Simulation summary

| formula | space group | case | functional | remark | result |
|---|---|---|---|---|---|
| a-InGaZnO (In:Ga:Zn = 2:1:2) | - | O atom (bonded to 2 In and 1 Zn; 3.31 Å from the defect) at interstitial H (charge +1; as a hydroxyl; nearest metals In at 2.5 Å, In at 2.5 Å, In at 2.7 Å, Zn at 3.0 Å and In at 3.3 Å) | HSE06 on r²SCAN geometries | such values missed their lab check; a learned potential made the glass; the sign means little, as η is near 1 | ¹⁷O quadrupolar coupling constant C_Q -5.17 MHz |
| solution-phase oxidation of the Ge-Ge linkage of Ge(GeH3)2(OH)-GeH3 (a molecular cluster representing germanium) by CH3C(O)OOH together with HF in water | - | nonconcerted oxidation, 3 additional explicit H₂O, 1 M preformed etchant complex | B3LYP-D4/C-PCM | this method missed its lab check; ωB97M-V's barriers for Ge and SiGe are far above those from measured etch rates | ΔG(lower → upper point) at T = 25 °C using the barrier-determining pair from ωB97M-V 73.6 kJ/mol |
| Ga-substituted Zn0.67Mg0.33O in the zinc blende structure, 4.17% of cation sites, charge-balanced by empty cation sites (2.08% of cation sites) | - | fully relaxed Zn29Mg16Ga2O48 supercell, one special quasi-random structure | r²SCAN+rVV10 | not checked against measurements | a-axis lattice constant 4.542 angstrom |
| o-hafnium(IV) oxide | Pca2_1, no. 29 | Ti on the Hf site, charge -2, spin 1, about C1 symmetry, nucleus: O with 2 Hf at 2.03 to 2.04 Å and 1 Ti at 2.15 Å, 2.15 Å from the atom with the most spin | r²SCAN on HSE06 geometries | the electron may be partly the host's own | Voronoi atomic spin population ρ 0.031 electrons |
| amorphous InGaZnO4 (cooled at 3 K/ps) | - | Ga atom (bonded to 6 O; 3.79 Å from the defect) at interstitial H (charge +1; as a hydroxyl; nearest metals In at 2.6 Å, In at 2.6 Å, In at 2.6 Å, Zn at 2.7 Å and Zn at 3.0 Å) | LAK on r²SCAN geometries | such values missed their lab check; a learned potential made the glass | ⁷¹Ga NMR quadrupolar coupling parameter C_Q 15.4 MHz |
| heavily doped AlAs (F-43m) with 1.56% substitution of Al by Ge ([Ge] = 3.4×10²⁰ cm⁻³) | - | periodic charge-neutral doping, pristine r2SCAN lattice constants, SOC not included | LAK on r²SCAN geometries | not checked against measurements | theoretical ε̄_s(maj) − E_V of the in-gap Ge s level, majority spin 1.85 eV; theoretical bottom of the Ge s in-gap level in the majority-spin channel, referenced to the valence band maximum 1.58 eV; theoretical maximum energy of the majority-spin Ge s-derived gap states above the VBM 1.92 eV; occupation of the Ge s level in the gap, majority spin 98 %; Ge character of the majority-spin Ge s level in the band gap 30 % |
| restructured clean β-Si3N4(0001) after N-to-Br exchange of 1.3 N nm⁻² at 3 Br per N removed | - | reaction N(surface) + 3/2 Br2(g) → 3 Br(surface) + 1/2 N2(g), simulation cell with a 1.50 nm² cross-section parallel to the surface | RPBE//r²SCAN+rVV10 | not checked against measurements; a rebuilt layer, which a real surface needn't reach; its edge-sharing tetrahedra may be unusually reactive | integral reaction energy at this coverage, averaged from zero coverage -6.25 eV |
| bixbyite In2O3 | Ia-3 | Ag on In's site, charge -1, spin 1/2, on the In site with 6 O at a mean 2.19 Å, about C2 symmetry, nucleus: Ag with 6 O at 2.12 to 2.52 Å, part of the defect and with the most spin | r²SCAN on HSE06 geometries | - | Voronoi atomic spin population ρ 0.465 electrons |
| gaseous CrO2(NMe2)2 | - | name: bis(dimethylamido)dioxochromium | G0W0@ωB97X-D3(BJ)//ωB97X-D3(BJ) | not checked against measurements | E_B of occupied level 7 (numbered from the HOMO, degenerate levels grouped) 12.6 eV; E_B of occupied level 8 (numbered from the HOMO, degenerate levels grouped) 12.8 eV; E_B of occupied level 9 (numbered from the HOMO, degenerate levels grouped) 13.4 eV; E_B of occupied level 10 (numbered from the HOMO, degenerate levels grouped) 13.5 eV; E_B of occupied level 11 (numbered from the HOMO, degenerate levels grouped) 13.8 eV; E_B of occupied level 12 (numbered from the HOMO, degenerate levels grouped) 14.1 eV |
| perovskite BaTiO3 with 2 La for Ba and 2 Sc for Ti in 8 formula units | - | one quasi-random cell, stress-free, space group Cm | PBEsol | not checked against measurements | lowest non-acoustic phonon frequency at the gamma point (40-atom cell, LO-TO splitting omitted) 36 cm⁻¹; maximum zone-center optical frequency ω_max for the 40-atom cell excluding LO-TO splitting 781 cm⁻¹ |
| adsorbate-free Cu(111) | - | surface Cu atom (bonded to 9 Cu, and to Sc of the adsorbate; level with the adsorbate-free surface's top heavy atom) beside intact adsorbed ScCp3, adsorbate coverage of 1.14 per nm² | PBEsol ΔSCF on r²SCAN+rVV10 geometries | its lab check passed, but had no case like this; partly dissociated, with a bond stretched by over 18% | Cu 2p3/2 core-level binding energy (CLBE, Fermi-level reference, aligned to one measured peak) 932.64 eV; copper 2p3/2 core-electron binding energy shift (ΔCEBE) from the same level in the substrate -0.18 eV |
| a shorted capacitor of polar (Pca21) ZrO2 (001) between Zr-ended ZrB2(0001) electrodes | - | 8 cation planes thick, AlB2-type ZrB2 strained to fit the film, abrupt single-domain model, polarization counted from cubic fluorite, at the interface that the polarization points away from | r²SCAN+rVV10 | not checked against measurements; the film became distorted at an interface | areal number density of film O to electrode Zr contacts 22.5 per nm²; shortest distance from a film oxygen atom to an electrode zirconium atom 2.20 angstrom; avg. contact length, film O to electrode Zr 2.29 angstrom; areal density of Zr(film)–Zr(electrode) contacts 27.5 per nm²; d_min(film Zr–electrode Zr) 3.14 angstrom; mean interfacial contact distance d(Zr–Zr) between film and electrode 3.63 angstrom |
| Pt(CH2CHCH2)2 adsorbed on Si-terminated PtSi(011) (axes b < a < c) precovered with 17.7 Pt per nm² | - | 1.58 nm² cell | RPBE//rev-vdW-DF2 | the same calculation in rev-vdW-DF2 missed its lab check on clean surfaces; the surface itself rearranges | adsorption energy, with more negative values meaning stronger binding -1.51 eV |
| Rh(acac)(CO)2* → Rh(CO)2* + acac* (acac = acetylacetonate) on Rh(211) with a preadsorbed CH3 layer of 5.6 per nm² | - | 1.78 nm² cell, acac: acetylacetonate | harmonic transition-state theory on optB88-vdW//rev-vdW-DF2 | the same calculation in rev-vdW-DF2 missed its lab check on clean surfaces' barriers; may be too fast, as any rise to the separated fragments isn't counted | log10(k_f/s⁻¹) at 200 °C 9.7; log10(k_f/s⁻¹) at 300 °C 10.2; log10(k_f/s⁻¹) at 400 °C 10.5; log10 γ (reaction probability per gas-phase collision with the surface, no blocking by the layer, 300 °C) 0.0 |
| the reaction N2H4* → NH2NH* + H* on Ru(0001) precovered with 5.9 C2H5 per nm² | - | 1.02 nm² cell | harmonic transition-state theory on optB88-vdW//rev-vdW-DF2 | the same calculation in rev-vdW-DF2 missed its lab check on clean surfaces' barriers; any barrier to entering the layer is left out | log10 γ (reaction probability per gas-phase collision with the surface, no blocking by the layer, 300 °C) -4.2 |
| β-ZrF4(100) with one added ZrF4 unit | - | reaction Zr(OiPr)4* → Zr(OiPr)4(g) at the added Zr atom (originally bonded to 6 F), 1.54 nm² cell | ωB97M-V//r²SCAN+rVV10 | not checked against measurements; a state may be metastable | desorption energy of the etching product 3.42 eV |